Simulation summary

* As3Na3Pd(001) in C2/m, No. 12: the study of adsorption in BEEF-vdW (on RPBE's structures) spread of the adsorption energy of OH over BEEF-vdW's ensemble 0.28 eV, spread of the adsorption energy of OOH over BEEF-vdW's ensemble 0.42 eV, spread of the adsorption energy of OH less that of OOH over BEEF-vdW's ensemble 0.19 eV
* CuNi2Sn(110) in Fm-3m, No. 225: the study of adsorption in BEEF-vdW (on RPBE's structures) spread of the adsorption energy of OH over BEEF-vdW's ensemble 0.27 eV, spread of the adsorption energy of Cl over BEEF-vdW's ensemble 0.15 eV, spread of the adsorption energy of Cl less that of OH over BEEF-vdW's ensemble 0.20 eV
* AsCu3S2Se2(101) in C2, No. 5: the study of adsorption in BEEF-vdW (on RPBE's structures) spread of the adsorption energy of OH over BEEF-vdW's ensemble 0.12 eV, spread of the adsorption energy of OOH over BEEF-vdW's ensemble 0.25 eV, spread of the adsorption energy of OH less that of OOH over BEEF-vdW's ensemble 0.19 eV
* ErCu4Ag in F-43m, (111) surface: the study of adsorption in BEEF-vdW (on RPBE's structures) spread of the adsorption energy of OH over BEEF-vdW's ensemble 0.24 eV, spread of the adsorption energy of Cl over BEEF-vdW's ensemble 0.21 eV, spread of the adsorption energy of Cl less that of OH over BEEF-vdW's ensemble 0.07 eV
* NiCu2H in P4/nmm, (001) surface: the study of adsorption in BEEF-vdW (on RPBE's structures) spread of the adsorption energy of OH over BEEF-vdW's ensemble 0.22 eV, spread of the adsorption energy of Cl over BEEF-vdW's ensemble 0.15 eV, spread of the adsorption energy of Cl less that of OH over BEEF-vdW's ensemble 0.14 eV
* CuNi6Zr2(20-1) in C2/m, No. 12: the study of adsorption in BEEF-vdW (on RPBE's structures) spread of the adsorption energy of OH over BEEF-vdW's ensemble 0.28 eV
* CuNd2Sn6(131) in Cmmm, No. 65: the study of adsorption in BEEF-vdW (on RPBE's structures) spread of the adsorption energy of OH over BEEF-vdW's ensemble 0.24 eV, spread of the adsorption energy of OOH over BEEF-vdW's ensemble 0.34 eV, spread of the adsorption energy of OH less that of OOH over BEEF-vdW's ensemble 0.20 eV
* TmCu2Ge2 in I4/mmm, (103) surface: the study of adsorption in BEEF-vdW (on RPBE's structures) spread of the adsorption energy of OH over BEEF-vdW's ensemble 0.31 eV, spread of the adsorption energy of Cl over BEEF-vdW's ensemble 0.23 eV, spread of the adsorption energy of Cl less that of OH over BEEF-vdW's ensemble 0.09 eV
* CuNi2Ti(001) in Pmmn, No. 59: the study of adsorption in BEEF-vdW (on RPBE's structures) spread of the adsorption energy of OH over BEEF-vdW's ensemble 0.20 eV, spread of the adsorption energy of Cl over BEEF-vdW's ensemble 0.12 eV, spread of the adsorption energy of Cl less that of OH over BEEF-vdW's ensemble 0.15 eV